DFT results

ordered SrZr₀.₅Ti₀.₅O₃ in Fm3̄m; r²SCAN; mass per unit volume 5.228 g/cc; mean distance to the closest neighbouring atom 2.143 Å; cell length a 8.049 Å; average of the 6 shortest interatomic distances from the Ti site 1.953 Å
Ta₅WCo₆ in Immm; r²SCAN; mass per unit volume 14.49 g/cc; mean distance to the closest neighbouring atom 2.514 Å; cell length a 4.212 Å; unit-cell edge length b 6.530 Å; lattice constant c 12.02 Å; average of the 8 shortest interatomic distances from the Co site 2.633 Å
WSn₂S₆ in C2/m; r2SCAN+rVV10; mass per unit volume 5.069 g/cc; mean distance to the closest neighbouring atom 2.467 Å; cell length a 16.06 Å; unit-cell edge length b 3.526 Å; lattice constant c 7.252 Å; conventional unit-cell parameter β 101.8 °
TaCo₄Cu in F4̄3m, +4.5% biaxial strain parallel to (001); PBEsol; mass per unit volume 11.04 g/cc; mean distance to the closest neighbouring atom 2.407 Å; minimum first-shell distance around Ta 2.644 Å; largest Ta–ligand distance in the first coordination shell 2.867 Å; lattice strain perpendicular to the (001) planes -4.143 %
ordered LiMg₀.₅Zn₀.₅F₃ in P4/mmm; r2SCAN+D3(BJ); mass per unit volume 3.050 g/cc; mean distance to the closest neighbouring atom 2.090 Å; cell length a 3.896 Å; lattice constant c 7.803 Å; average of the 4 shortest interatomic distances from the Zn site 1.948 Å
NbGaF3 in Pm-3m; r²SCAN; mass per unit volume 4.786 g/cc; mean distance to the closest neighbouring atom 2.295 Å; cell length a 4.240 Å; average of the 6 shortest interatomic distances from the Nb site 2.120 Å
ordered Mg₀.₅Zn₀.₅SnAs₂ in Fmm2; r²SCAN; mass per unit volume 4.935 g/cc; mean distance to the closest neighbouring atom 2.520 Å
Li₂LaSi₂ in P4/mmm; r²SCAN; mass per unit volume 3.353 g/cc; mean distance to the closest neighbouring atom 2.672 Å; cell length a 4.209 Å; lattice constant c 5.843 Å; average of the 8 shortest interatomic distances from the Li site 2.856 Å
InSbTe₂ in Fd3̄m; r²SCAN; mass per unit volume 6.362 g/cc; mean distance to the closest neighbouring atom 3.153 Å; cell length a 12.71 Å
Co₄PdFe in Pmm2; PBEsol; mass per unit volume 9.702 g/cc; mean distance to the closest neighbouring atom 2.424 Å; cell length a 2.552 Å; unit-cell edge length b 3.470 Å; lattice constant c 7.693 Å; average of the 12 shortest interatomic distances from the Pd site 2.595 Å
Zr₃Si₅C₆Ge₂ in P3m1; r2SCAN+rVV10; mass per unit volume 4.602 g/cc; mean distance to the closest neighbouring atom 2.012 Å; cell length a 3.250 Å; lattice constant c 24.91 Å; mean first-shell distance ⟨R⟩ for the Zr site 2.118 Å
Ni₇Pb in Fm3̄m; PBEsol; mass per unit volume 10.84 g/cc; mean distance to the closest neighbouring atom 2.558 Å; cell length a 7.235 Å; average of the 12 shortest interatomic distances from the Pb site 2.558 Å
Ba₂ZrSnO₆ in P4/mmm; PBEsol; mass per unit volume 6.747 g/cc; mean distance to the closest neighbouring atom 2.241 Å; cell length a 5.854 Å; lattice constant c 4.170 Å; mean first-shell distance ⟨R⟩ for the Ba site 2.929 Å
AuGaSTe in Cc; HSE06; mass per unit volume 6.579 g/cc; mean distance to the closest neighbouring atom 2.384 Å; cell length a 9.049 Å; unit-cell edge length b 9.235 Å; lattice constant c 6.720 Å; conventional unit-cell parameter β 130.0 °
NbVB₂ in P1̄; r²SCAN; mass per unit volume 6.681 g/cc; mean distance to the closest neighbouring atom 2.053 Å; cell length a 5.437 Å; unit-cell edge length b 5.452 Å; lattice constant c 6.365 Å
Mn₂CoGe in P4/mmm; PBEsol; mass per unit volume 8.669 g/cc; mean distance to the closest neighbouring atom 2.528 Å; cell length a 3.576 Å; lattice constant c 3.617 Å; average of the 12 shortest interatomic distances from the Mn site 2.538 Å
TlInCdGeTe4 in I222; r²SCAN; mass per unit volume 6.491 g/cc; mean distance to the closest neighbouring atom 2.881 Å; cell length a 7.129 Å; unit-cell edge length b 8.462 Å; lattice constant c 8.605 Å; average of the 2 shortest interatomic distances from the Te site 2.743 Å
ordered ReSe₁.₅Te₀.₅ in P3m1; r2SCAN+rVV10; mass per unit volume 9.283 g/cc; mean distance to the closest neighbouring atom 2.543 Å; cell length a 3.438 Å; lattice constant c 12.88 Å; average of the 6 shortest interatomic distances from the Re site 2.561 Å
Ni8In2Sb in C2/m; PBEsol; mass per unit volume 9.402 g/cc; mean distance to the closest neighbouring atom 2.396 Å; cell length a 6.722 Å; unit-cell edge length b 12.73 Å; lattice constant c 4.377 Å; conventional unit-cell parameter β 129.3 °
Sc₂Pd₆B in Fm3̄m; r²SCAN; mass per unit volume 9.070 g/cc; mean distance to the closest neighbouring atom 2.268 Å; cell length a 8.150 Å; mean first-shell distance ⟨R⟩ for the Pd site 2.092 Å
Ge₃Ga₂Te₆ in R3̄m; r2SCAN+rVV10; mass per unit volume 6.352 g/cc; mean distance to the closest neighbouring atom 2.836 Å; cell length a 4.085 Å; lattice constant c 60.93 Å; average of the 6 shortest interatomic distances from the Ga site 2.900 Å
FeRh₂Al₃ in P4/mmm; PBEsol; mass per unit volume 7.560 g/cc; mean distance to the closest neighbouring atom 2.510 Å; cell length a 2.924 Å; lattice constant c 8.803 Å; average of the 14 shortest interatomic distances from the Rh site 2.726 Å
Sr₂CaNSb in Imma; PBEsol; mass per unit volume 4.556 g/cc; mean distance to the closest neighbouring atom 2.702 Å; cell length a 7.272 Å; unit-cell edge length b 9.680 Å; lattice constant c 7.272 Å; average of the 11 shortest interatomic distances from the Sb site 3.557 Å
Rh₂Co₂PtAl₅ in C2/m; PBEsol; mass per unit volume 8.541 g/cc; mean distance to the closest neighbouring atom 2.506 Å; cell length a 13.02 Å; unit-cell edge length b 4.050 Å; lattice constant c 5.113 Å; conventional unit-cell parameter β 109.4 °
ordered LuAs₀.₅Sb₀.₅ in R3̄m; r²SCAN; mass per unit volume 8.913 g/cc; mean distance to the closest neighbouring atom 2.908 Å; cell length a 4.143 Å; lattice constant c 20.55 Å; average of the 6 shortest interatomic distances from the Lu site 2.944 Å
Fe2Cr3O12 in P21/c; r²SCAN (remark: not the ground state); mass per unit volume 3.149 g/cc; mean distance to the closest neighbouring atom 1.675 Å; cell length a 8.791 Å; unit-cell edge length b 9.002 Å; lattice constant c 14.99 Å; conventional unit-cell parameter β 125.2 °
NbCu₇ in Fm3̄m; r²SCAN; mass per unit volume 8.835 g/cc; mean distance to the closest neighbouring atom 2.614 Å; cell length a 7.394 Å; average of the 12 shortest interatomic distances from the Nb site 2.614 Å
Pb₂CoWO₆ in Fm3̄m; r²SCAN; mass per unit volume 9.918 g/cc; mean distance to the closest neighbouring atom 2.119 Å; cell length a 7.960 Å; average of the 12 shortest interatomic distances from the Pb site 2.815 Å
SmZn₂Ge₂ in I4/mmm; PBEsol; mass per unit volume 7.573 g/cc; mean distance to the closest neighbouring atom 2.658 Å; cell length a 4.143 Å; lattice constant c 10.90 Å; average of the 4 shortest interatomic distances from the Zn site 2.539 Å
NiAuAl₄ in P3m1; r²SCAN; mass per unit volume 6.745 g/cc; mean distance to the closest neighbouring atom 2.608 Å; cell length a 2.870 Å; lattice constant c 12.55 Å; average of the 12 shortest interatomic distances from the Au site 2.818 Å
NiFe3 in R-3m; PBEsol; mass per unit volume 8.520 g/cc; mean distance to the closest neighbouring atom 2.424 Å; cell length a 7.939 Å; lattice constant c 2.424 Å; average of the 8 shortest interatomic distances from the Ni site 2.428 Å
Si₂SO₃ in Cc, P1 chemical order, 54% hetero-pairs; HSE06; mass per unit volume 2.327 g/cc; mean distance to the closest neighbouring atom 1.692 Å; cell length a 9.168 Å; unit-cell edge length b 5.403 Å; lattice constant c 8.625 Å; conventional unit-cell parameter β 114.5 °